{"formula": "tetragonal intermetallic Pt₅Rh₃", "sg": "I4/mmm", "xc": "LDA", "DOS within ~0.2 eV of E_F [states/eV per atom]": 1.705}
{"formula": "rhombohedral magnesium platinum oxide MgPtO₂", "sg": "R-3m", "xc": "LAK", "DOS within ~0.2 eV of E_F [states/eV per atom]": 0.902, "⟨v_F⟩ [10⁵ m/s]": 2.621}